{"formula": "an O vacancy with added N near the interface of amorphous HfO2 on amorphous In2O3", "case": "2.0 Å into the amorphous HfO2 from interface 1", "xc": "HSE06", "remark": "one site in one model; a metastable level; the defect moves or rebonds away from this site; includes a wider rearrangement of the stack; this method missed its lab check", "transition level above valence band of amorphous In2O3 (+3/+2) [eV]": 1.75}